| compound | space group | case | theory | result |
|---|---|---|---|---|
| Ba2Au3Pb | Pmm2 | - | BEEF-vdW | electronic density of states near the Fermi level (within about 0.2 eV) 0.473 states/eV per atom |
| ScNi4Cd | No. 216 | - | HISS | electronic density of states near the Fermi level (within about 0.2 eV) 0.386 states/eV per atom |
| Mg2PtAg | No. 225 | - | GGA-PBEsol | electronic density of states near the Fermi level (within about 0.2 eV) 0.311 states/eV per atom; mean Fermi velocity ⟨vF⟩ 10.56 10⁵ m/s; intraband plasma frequency ωp (isotropic average) 7.625 eV; direction-averaged ρλ 9.270 10⁻¹⁶ Ω m² |
| Mn5Si | No. 65 | at 6 GPa | AM05 | electronic density of states near the Fermi level (within about 0.2 eV) 1.222 states/eV per atom; spin polarization ratio near the Fermi energy 42.44 %; maximum atom-resolved spin moment 2.083 Bohr magnetons |